Simulation summary

| Formula | Symmetry | Case | Method | Remark | Result |
|---|---|---|---|---|---|
| an O vacancy with added F near the interface of Al2O3 on In0.5Ga0.5As(110) | - | 0.3 Å into the amorphous Al2O3 from interface 1, the upper (110) face of In0.5Ga0.5As against Al2O3 | HSE06 hybrid DFT | one site in one model; includes a wider rearrangement of the stack; not checked against measurements | EB for F relative to F_i 5.6 Å into a-Al₂O₃ (EF at In₀.₅Ga₀.₅As VBM, EB > 0 bound) 0.06 eV; F binding energy (positive if bound) relative to interstitial F 5.6 Å into amorphous Al₂O₃, Fermi level at mid-gap of In₀.₅Ga₀.₅As -0.46 eV; Eb,F (positive if bound) w.r.t. interstitial F 5.6 Å into amorphous Al₂O₃ at EF = EC(In₀.₅Ga₀.₅As) -0.98 eV |
| the reaction Al(N(CH3)2)Cl2* → AlCl2* + N(CH3)2* on Al/Ru-terminated RuAl(110) | - | - | r2SCAN+rVV10//rev-vdW-DF2 | the same calculation in rev-vdW-DF2 missed its lab check; the slab's lower magnetic state isn't used; the top lies below the separated reactants or products | activation energy from the adsorbed reactant 0.60 eV; TS energy vs. gas-phase reactant -2.40 eV |
| alpha-cristobalite SiO₂ (101) surface carrying 4.9 × 10¹⁴ single silanols/cm² | - | band of the O-H stretch of OH bonded to Si (one mode per cell) at the reacting site after the step O-SiMe3* + SiH2Cl2 → O-SiH2Cl* + SiMe3Cl (earlier: SiMe3(NMe2) binds at O-H and loses NMe2 as HNMe2), slab model with a cell area of 1.6 nm² | DFT (PBEsol) | not checked against measurements; the product may have lower forms; rough, from few k-points | absolute IR intensity A per cell (E ∥ surface, both directions summed) 51 km/mol |
| bare (110)-oriented tungsten surface | - | Cl atom (in Cl3W; bonded to W, and to 2 W of the surface) of the adsorbed product of the step WCl4* → WCl3* + Cl* (earlier: WCl5 dissociates at its bond to Cl), at a coverage of 0.88/nm² | r2SCAN ΔSCF on r2SCAN+rVV10 geometries | not checked against measurements; the product may have lower forms | Cl 2p3/2 binding energy shift relative to Cl bonded to H in gas-phase HCl (work function of the adsorbate-free surface added) -2.98 eV; Cl 2p3/2 BE shift, initial-state part (adsorbate-free surface WF added, reference: Cl bonded to H in gas-phase HCl) 1.43 eV; Cl 2p3/2 BE shift due to final-state effects, referenced to Cl bound to H in HCl vapor (WF of the adsorbate-free surface added to the BE) -4.41 eV |
| alpha-Al₂O₃ | R-3c | (Si_Al + La_Al) complex, charge 0, spin 1/2, about C1 symmetry, nucleus: La with 9 O at 2.09 to 2.97 Å, part of the defect, 2.94 Å from the atom with the most spin | r2SCAN on HSE06 geometries | this charge is never the stable one | Voronoi atomic spin population ρ 0.038 electrons |
| P diffusion along the (21-31) twin boundary in hcp Ru | - | - | RPBE | the same calculation in r2SCAN missed its lab check; may depend on the cell's width | diffusion barrier of the P_RuV_Ru pair along [-12-1-3] 1.51 eV; migration barrier of the pair of substitutional P and a vacancy on Ru sites (in the plane, perpendicular to [-12-1-3]) 1.79 eV |
| layered hexagonal (held flat) AlN with Mg on 8.33% of the cation sites and Zr on 8.33% of the cation sites | - | clamped to the wurtzite phase's (0001) plane at -1% biaxial strain, one quasi-random Al40Mg4Zr4N48 cell | r2SCAN+rVV10 | - | average volume per cation 19.46 Å3; c/a axial ratio 1.449; average in-plane stress (positive = tensile, negative = compressive) -35.3 GPa |
| diffusion of the pair of substitutional Cl and a vacancy on N sites along the (10-12) twin boundary in WC-type TaN | - | - | RPBE | not checked against measurements; not relaxed in its magnetic state | ΔE_seg (reference: same defect in bulk TaN, negative = segregation favored) -4.28 eV |
| the first intermediate in the aqueous cleavage of the Si-Si bond of SiH2(OH)-SiH3 (a cluster model of silicon) by water (helped by NH3) | - | 3 further explicit waters, etchant at 1 mol/L, associative path; at this point: adduct | B3LYP-D4/C-PCM | - | Si–Si distance to the leaving group 2.367 Å |
| H-precovered InN(0001) | - | reaction SiH2Cl2(g) + H* → SiH2Cl* + HCl(g) (exchange with a surface group; the molecule's Cl atom bonds to the surface group's H atom, and the rest of the molecule stays on the surface) at a surface In atom, H coverage of 3/4 monolayer, surface supercell of 1.30 nm² | transition-state theory on RPBE//r2SCAN+rVV10 | not checked against measurements; other bonds change too | log10 r (r in s⁻¹ per free site), from the gas phase at 1 Torr and 400 °C -6.0; log10 r (r in s⁻¹ per free site), from the gas phase at 1 Torr and 550 °C -4.5; log10 r (r in s⁻¹ per free site), from the gas phase at 1 Torr and 700 °C -3.4 |
| orthorhombic Hf0.5Zr0.5O2(100) on amorphous SiO2 | - | Hf atom (bonded to 6 O at 1.97 to 2.40 Å; 3.1 Å from the defect's centre; 1.3 Å into the orthorhombic Hf0.5Zr0.5O2 from the interface) at an O vacancy with added N (charge +5; 1.4 Å into the amorphous SiO2 from the interface) in a stack | HSE06 hybrid DFT | one small model of the interface; the alloy is an ordered stand-in; includes a wider rearrangement of the stack; atoms move off their sites | Hf IAO charge (ground state) 1.56 e |
| bare (0001)-oriented titanium surface | - | N atom (in C4H10NSi; bonded to 2 C and Si) of reacted SiMe2(NMe2)2 (split into C4H10NSi (on Ti), 2 × H (on Ti) and C2H6N (on Ti)), at a coverage of 0.84/nm² | PBEsol ΔSCF on r2SCAN+rVV10 geometries | its lab check passed, but had no case like this; other products may be lower; the hole is probably overscreened in this small cell | N 1s BE (vs. EF, one-point calibration to experiment) 399.00 eV |
| pristine (100) facet of TiN | - | one impact of a neutral 25 eV H atom, normal incidence, on a line 1.08 Å from N at the top and 1.12 Å from Ti 0.2 Å below the top, slab at 0 K, depth measured down from the highest host atom, negative above it | r2SCAN molecular dynamics | the slab is thin for this impact; one trajectory, not a mean; leaves out the loss to the electrons, which may be larger | projectile depth position (t = 0.1 fs) -2.61 Å; projectile depth position (t = 1 fs) -1.98 Å; projectile depth position (t = 1.9 fs) -1.35 Å; projectile depth position (t = 2.8 fs) -0.72 Å; projectile depth position (t = 3.8 fs) -0.10 Å; projectile depth position (t = 4.8 fs) 0.52 Å |
| amorphous In-Ga-Zn oxide (In:Ga:Zn = 3:1:1) | - | Zn atom (neighbours O at 1.94, 1.98 and 2.08 Å; H at 1.61 Å; nearest metal Ga at 2.87 Å; 1.61 Å from the defect) at an O vacancy with one H 2.7 Å away (charge -1; as H on metal; the missing O was bonded to 2 In and 1 Ga; the metals nearest to the vacant site are In at 1.5 Å, Ga at 1.7 Å, In at 2.9 Å, Zn at 3.2 Å and In at 3.3 Å) | r2SCAN meta-GGA | not checked against measurements; a learned potential made the glass; metals trap two of the electrons, and in HSE06 such forms are almost never as stable as charge +1; includes a lasting rearrangement of the glass; without the cell's charged background, about 0.2 eV higher per unit of positive charge; with the core hole its sign may differ | Zn 1s binding energy shift without final-state effects, relative to the Zn average in the defect-free film 0.25 eV; change in the atom's initial-state Zn 1s binding energy on introducing the defect -0.07 eV |
| amorphous In-Ga oxide (In:Ga = 1:2) | - | Ga atom (with a share of the trapped electrons; neighbours O at 1.89, 1.93 and 1.95 Å; nearest metal In at 2.71 Å; 1.59 Å from the defect) at an O vacancy (charge 0; the missing O was bonded to 1 In and 2 Ga; nearest metals Ga at 1.6 Å, In at 1.7 Å, Ga at 1.9 Å, Ga at 3.0 Å and Ga at 3.4 Å) | r2SCAN meta-GGA | such values missed their lab check; a learned potential made the glass | ⁷¹Ga C_Q 14.8 MHz; η (EFG) 0.23 |
| β-Si3N4(0001) with 6.0 NH2 and 6.0 NH per nm² | - | reaction N-H* + AlH3(NEtMe2) → N-AlH2(NEtMe2)* + H2 (first ligand exchange), 1.50 nm² cell | HSE06-D3(BJ)//r2SCAN+rVV10 | not checked against measurements; includes a rearrangement after desorption | desorption energy of the gas-phase product -0.22 eV |